Calculated properties

crystal & symmetry & system & method & result \\
\hline
PbSiP2 & P3m1 & -1.5% (0001) biaxial strain & LDA & DOS near EF (about ±0.2 eV) 0.101 states/eV per atom \\
Fe2Co2Al3Si & P4/mmm & +2% uniaxial strain along [001] & PBEsol+DMFT & largest local d moment surviving at long times in the paramagnet 0.459 Bohr magnetons; largest instantaneous d-electron local moment 1.673 Bohr magnetons; quasiparticle mass enhancement 1.556 \\
SiH4 & I-43m & at 1 GPa & TPSSh & theoretical minimum vertical band gap 7.938 eV \\
Cd5Se4Te & I4/mmm & with the lattice vectors of Sn5Se4Te & r²SCAN & mean NN distance 2.865 Å; ⟨dNN⟩ (Cd site, 6-fold coordination) 3.047 Å \\